Within rev-vdW-DF2, the band of the umbrella of CH3 bonded to Si (3 modes per cell) at the reacting site before the step O-SiMe3* + HfCl4 → O-HfCl3* + SiMe3Cl (earlier: SiMe3(NMe2) binds at O-H and loses NMe2 as HNMe2) on α-cristobalite SiO₂(101) surface with 4.9 single silanol groups per nm² (1.6 nm² cell) (remark: not checked against measurements) is found to have an infrared intensity per cell for polarization perpendicular to the surface of 17 km/mol.